trigonal BeHg2Te3 (space group #156) by DFT-r2SCAN => average volume per atom 31.0 Å³/atom
rhombohedral NiMo6S8 (space group #148), at 12 GPa by DFT-PBEsol => average volume per atom 15.3 Å³/atom
orthorhombic TiTaSi4 (space group #22), at 2.5 GPa by vdW-DF2 => average volume per atom 15.0 Å³/atom
trigonal PtWSe4 (space group #156) by r²SCAN+rVV10 => average volume per atom 21.7 Å³/atom
hexagonal BSb (space group #187) by PBE+D2 => average volume per atom 20.9 Å³/atom
TiTaMoAl (space group F-43m) by revTPSS => average volume per atom 16.1 Å³/atom
monoclinic GeSi2 (space group #12), +3.6% strain applied along the [100] axis by GFN1-xTB (tight binding) => average volume per atom 23.2 Å³/atom
SnSi4C5 (space group R3m), -1% biaxial strain in the (0001) plane by DFT-PBE => average volume per atom 11.4 Å³/atom